Formula; Space group; System; Method; Remark; Result
H-terminated diamond(111) with one H per top C atom; -; removal of one surface atom as CH(g), 0.88 nm² cell; HSE06//r²SCAN+rVV10; "not checked against measurements; an upper bound"; E_rem, lowest value among the sites found, any ligands sourced from the surface 11.79 eV
monoclinic hafnium dioxide; -; C-Ta pair (C(O)–Ta(Hf)), charge 0, spin 1/2, on the O site with 4 Hf at a mean 2.20 Å, about C1 symmetry, nucleus: Hf with 6 O at 2.03 to 2.25 Å and 1 C at 2.34 Å, 2.34 Å from the atom with the most spin; PBEsol on HSE06 geometries; this charge is never the stable one; atomic spin population (Voronoi partitioning) 0.068 electrons
amorphous In-Zn mixed oxide with a molar In-to-Zn ratio of 1:3; -; "O atom (bonded to 1 In and 2 Zn; to 1 In and 3 Zn without the defect; 3.62 Å from the defect) at an O vacancy (charge +2; the missing O was bonded to 4 Zn; nearest metals Zn at 1.5 Å, Zn at 1.9 Å, Zn at 2.8 Å, Zn at 2.9 Å and Zn at 3.0 Å)"; LAK on r²SCAN geometries; "such values missed their lab check; a learned potential made the glass; includes a lasting rearrangement of the glass; the sign means little, as η is near 1"; ¹⁷O C_Q -3.26 MHz
Ge(111), with one H on each top Ge atom; -; "etch step (*Ge)2GeF2 + F2(g) → (*Ge)GeF3 + *GeF (F2 breaking the Ge-Ge back bond; once the site has reacted with 1 HF), 1.25 nm² cell"; HSE06-D3(BJ)//r²SCAN+rVV10; its k-points omit Γ, so the gap may be too wide; "computed thin-slab bandgap (before the etch step, surface states included) 1.89 eV; slab HOMO energy vs. vacuum before the reaction step -5.39 eV; E_LUMO (slab, before reaction, vs. vacuum) -3.50 eV"
dicopper oxide; Pn-3m, #224; Cl-Zn pair (Cl(O)–Zn(Cu)), charge 0; DFT (r2SCAN); such values missed their lab check; "O 1s initial-state CLS (binding-energy scale, perfect-crystal reference) of one atom at a distance of 3.5 Å from the defect centre 0.03 eV; O 1s initial-state CLS (binding-energy scale, perfect-crystal reference) of one atom at a distance of 4.1 Å from the defect centre -0.36 eV; initial-state O 1s ΔBE referenced to the defect-free host (1 atom, distance to defect center 4.2 Å, algebraic minimum over 2 nonequivalent sites at that distance) -0.41 eV; initial-state chemical shift of the oxygen 1s binding energy, referenced to the perfect lattice, for the atom with the higher value of 2 distinct kinds lying 4.2 Å from the centre of the defect 0.32 eV"
HfSiO4; I41/amd; Ti on Hf's site next to Y on Hf's site, charge -1, atom: Ti with 8 O at 1.98 to 2.37 Å, part of the defect; r²SCAN ΔSCF; such values missed their lab check, which had only other elements; "Ti 2p core-level binding energy shift relative to substitutional Ti on the Hf site in charge state 0 -0.31 eV; initial-state Ti 2p binding-energy shift with respect to the Ti_Hf defect with charge 0 -0.34 eV; final-state relaxation contribution to the Ti 2p BE shift (reference: Ti on the Hf sublattice at charge 0) 0.03 eV"
a shorted capacitor of polar (Pca21) Hf0.5Zr0.5O2 (001) between Ti-ended TiN(111) electrodes; -; 8 cation planes thick, ordered alloy, rock-salt TiN strained to fit the film, abrupt single-domain model, polarization counted from cubic fluorite, polarized from bottom to top, with one added H atom between cation planes 6 and 7 from the bottom, one per 79 Å², neutral cell; PBEsol on r²SCAN+rVV10 geometries; "not checked against measurements; the film became distorted at an interface"; E_f of the added H vs. H2 at 0 K (uncorrected) -0.16 eV
the reactant complex of the gas-phase protolysis Cu(iPr-amd) + H2O2 → Cu(OOH) + HiPr-amd; -; "singlet; HiPr-amd: N,N'-diisopropylacetamidine, iPr-amd: N,N'-diisopropylacetamidinate"; ωB97X-D3(BJ); -; "Cu-N bond length (bond that breaks during the reaction) 1.87 angstrom; Mayer bond order of the Cu–N bond broken in the reaction 0.73; H-O bond length (bond that breaks during the reaction) 1.06 angstrom; Mayer bond order of the H–O bond broken in the reaction 0.81; Cu-O bond distance (bond that forms during the reaction) 1.96 angstrom; Mayer bond order for the copper–oxygen bond established in the course of the reaction 0.46"
wurtzite GaN with 8.33% Sr and 8.33% Hf on the cation sublattice; -; stress-free, one quasi-random Ga40Sr4Hf4N48 cell; DFT (r2SCAN); not checked against measurements; "cell parameter a 3.285 angstrom; c-axis length 5.270 angstrom"
the aqueous cleavage of the Si-N bond of Si(NH2)2(OH)-NH2 (a cluster model of silicon nitride) by H2PO4⁻; -; 3 further explicit waters, etchant at 1 mol/L, associative path; ωB97M-V/C-PCM//B3LYP-D4; "this method missed its lab check; ωB97M-V's Si-N barriers are far below those from measured etch rates"; "Gibbs energy of activation at 25 °C taken as the largest increase from the reactants or any preceding minimum 38.0 kJ mol⁻¹; log10 of the pseudo-first-order Eyring rate constant per bond in s⁻¹ at 25 °C and 1 mol/L etchant 6.1"
BH3* → BH2* + H* on acac-precovered Mo(110) (2.3 acac/nm²); -; 1.75 nm² cell, acac: acetylacetonate; optB88-vdW//rev-vdW-DF2; "the same calculation in rev-vdW-DF2 missed its lab check on clean surfaces' barriers; the layer has a lower arrangement that the search missed; the barrier may be too high, as the path starts above the reactants' lowest state"; intrinsic activation energy of the surface step, from the adsorbed reactant 0.62 eV
alpha-Al2O3; R-3c; Mo on Al's site, net spin 2 μB at charge +1 and 3 μB at charge 0; DFT (r2SCAN); such values missed their lab check; "Franck–Condon shift d_FC in charge state +1, from the geometry of charge state 0 1.05 eV; HR factor, q = +1, starting at the q = 0 geometry 11; effective vibrational energy ħΩ of the charge +1 state along the +1/0 configuration coordinate 85 meV; Franck–Condon shift d_FC in charge state 0, from the geometry of charge state +1 1.08 eV; HR factor, q = 0, starting at the q = +1 geometry 12; effective vibrational energy ħΩ of the charge 0 state along the +1/0 configuration coordinate 84 meV"
ordered Hf0.5Zr0.5O2; Pc, #7; Ta-O pair (Ta(Hf)–O(i)), polar orthorhombic phase, Hf and Zr in alternate (001) planes, charge -2, spin 1/2, about C1 symmetry, nucleus: O with 1 Ta at 2.12 Å, 2 Zr at 2.17 to 2.21 Å and 1 Hf at 2.27 Å, 2.12 Å from the atom with the most spin; hybrid DFT (HSE06); -; "smallest-magnitude principal value of the ¹⁷O hyperfine tensor 3.56 MHz; ¹⁷O HFC principal value A_ii (second largest in magnitude) 4.33 MHz; ¹⁷O principal hyperfine coupling constant (largest in magnitude) -6.31 MHz; core correction A_1c to the ¹⁷O Fermi-contact hyperfine coupling 1.33 MHz"
amorphous Ga-Zn mixed oxide with a molar Ga-to-Zn ratio of 5:1; -; "O atom (bonded to 3 Ga; 3.35 Å from the defect) at an O vacancy (charge 0; the missing O was bonded to 3 Ga; nearest metals Ga at 1.5 Å, Ga at 1.7 Å, Ga at 2.4 Å, Ga at 3.1 Å and Ga at 3.4 Å)"; LAK on r²SCAN geometries; "such values missed their lab check; a learned potential made the glass"; ¹⁷O C_Q 5.58 MHz
hydroxylated bixbyite In2O3(111) surface with 3.4 bridging OH groups per nm²; -; "C atom (in C9H17N2Zr; bonded to H, 2 C and Zr; one of 5 alike) of the adsorbed product of the step O-H* + ZrCp(NMe2)3 → O-Zr(C5H5)(NMe2)2* + HNMe2, coverage 0.56 per nm²"; r²SCAN on r²SCAN+rVV10 geometries; the product may have lower forms; "ground-state Bader charge of C -0.17 e; final-state Bader charge of C, including the core-hole charge -1.27 e; ΔN_Bader of the adsorbate (core-hole state minus ground state, overestimates charge transfer) 0.20"
wurtzite AlN; P63mc; Hf on Al's site next to S on N's site, in its lowest form at each charge; DD-r²SCAN; "the pair may not be bound; not checked against measurements"; "double donor level (+/2+) above E_v 4.33 eV; pressure coefficient of ε(+2/+1) − E_V 1 meV/GPa; d[E_C − ε(+2/+1)]/dP 43 meV/GPa"